SnAl2O4 (Ama2) | SevenNet-0+D3(BJ) (machine-learned potential) | shear modulus (Hill average): 31.99 GPa | Young's modulus (Hill average): 81.51 GPa | highest zone-centre vibration of the computed cell: 871.2 cm⁻¹ | Poisson's ratio (Hill average): 0.274 | longitudinal speed of sound in a polycrystal: 5.089 km/s | transverse speed of sound in a polycrystal: 2.839 km/s
Hf2CoNi3Si4 (Cm) | PET-OMat-S (machine-learned potential) | shear modulus (Hill average): 69.84 GPa | Young's modulus (Hill average): 185.1 GPa
ordered MgZnSn₀.₅Si₀.₅O₄ (Imm2) | MACE-MPA-0+D3(BJ) (machine-learned potential) | shear modulus (Hill average): 63.40 GPa | Young's modulus (Hill average): 168.4 GPa | highest zone-centre vibration of the computed cell: 746.8 cm⁻¹ | energy of mixing from Mg4SnSiO8 and Zn4SnSiO8 in the F-43m structure: -6.231 meV/atom | Poisson's ratio (Hill average): 0.328 | longitudinal speed of sound in a polycrystal: 7.038 km/s
Ag2GaAlO4 (P-3m1) | PBE | shear modulus (Hill average): 52.73 GPa | Young's modulus (Hill average): 141.1 GPa | elastic constant C11: 246.9 GPa | elastic constant C12: 81.79 GPa | elastic constant C13: 65.45 GPa
MgSc₇ (P-6m2) | PET-MAD-S 1.6 (machine-learned potential) | shear modulus (Hill average): 29.33 GPa | Young's modulus (Hill average): 72.64 GPa | highest zone-centre vibration of the computed cell: 237.7 cm⁻¹ | energy of mixing from Sc and Mg in the P63/mmc structure: 19.46 meV/atom | Poisson's ratio (Hill average): 0.239 | longitudinal speed of sound in a polycrystal: 5.488 km/s
Al₄N₃P (P3m1) | PET-MAD-S 1.6 (machine-learned potential) | shear modulus (Hill average): 79.54 GPa | Young's modulus (Hill average): 203.4 GPa | elastic constant C11: 243.8 GPa | elastic constant C12: 94.15 GPa | elastic constant C13: 99.68 GPa | elastic constant C33: 313.1 GPa
Fe2CoNi (P4/mmm) | EAM (force field) | shear modulus (Hill average): 54.22 GPa | Young's modulus (Hill average): 145.8 GPa | elastic constant C11: 177.3 GPa | elastic constant C12: 145.8 GPa | elastic constant C13: 146.4 GPa | elastic constant C33: 177.9 GPa
MnFePdNi (Ama2) | PET-OMat-S (machine-learned potential) | shear modulus (Hill average): 24.72 GPa | Young's modulus (Hill average): 70.29 GPa